When tricarbonyl(trimethylenemethane)ruthenium adsorbed on a full inhibitor layer of ethanethiol (bound by EtSH → C2H5S* + ½ H2; 6.3 per nm²) on bare Ru(0001) surface (1.57 nm² supercell, gas pressure 10 Pa) is calculated with transition-state theory on optB88-vdW//r2SCAN+rVV10 (remark: not checked against measurements; with estimated vibrations), the log10(equilibrium coverage) of the molecularly adsorbed species at 250 °C, as a fraction of sites and with reactions neglected is -10.1. We ran transition-state theory on HSE06-D3(BJ)//r2SCAN+rVV10 on HfI4 adsorbed on a-SiO₂ with a surface OH coverage of 4.1 per nm² (1.45 nm² supercell, gas pressure 10 Pa) (remark: not checked against measurements; one patch of a glass that a learned potential made; the reference surface relaxed to a lower form; the slab has a lower form) and found that its log10(equilibrium coverage) of the molecularly adsorbed species at 250 °C, as a fraction of sites and with reactions neglected is -0.1.